Computed values

Calculations on ScGeSbTe4 in F222 (I-4m2 order) with DFT (PBEsol) yield an energy relative to the F222 order of 36.14 meV/atom.